bare wurtzite ZnO(10-10), ordered monolayer of the phosphonic acid C12H11O3P (R-PO(OH)2 → RPO3H* + H*, R = biphenyl-4-yl, H* on a surface anion), 3.98 molecules per nm², 2 per cell / rev-vdW-DF2 (remark: protons moved, so the layer isn't quite the equation's product) / average number of molecule–surface bonds: 2 per molecule / mean d(O_mol–Zn_surf): 2.02 Å
clean rutile TiO2 (110) surface, ordered monolayer of the amine C6H7N (R-NH2 → RNH2*, R = phenyl), 3.49 molecules per nm², 2 per cell / rev-vdW-DF2 (remark: sensitive to the slab's thickness) / average number of molecule–surface bonds: 1 per molecule / mean d(N_mol–Ti_surf): 2.36 Å
clean Ta(110), ordered monolayer of the carboxylic acid C8H8O2 (R-COOH → RCOO* + ½ H2, R = benzyl), 4.35 molecules per nm², 2 per cell / rev-vdW-DF2 (remark: a carboxylate has bent over, and binds through its carbon too) / average number of molecule–surface bonds: 8 per molecule / mean d(O_mol–Ta_surf): 2.21 Å / mean d(C_mol–Ta_surf): 2.49 Å
pristine RuAl(110), ordered monolayer of the amine C6H7N (R-NH2 → RNH2*, R = phenyl), 3.99 molecules per nm², 2 per cell / rev-vdW-DF2 (remark: r2SCAN+rVV10's magnetism here may be an artefact) / average number of molecule–surface bonds: 2 per molecule / mean d(N_mol–Ru_surf): 2.27 Å / mean d(C_mol–Ru_surf): 2.30 Å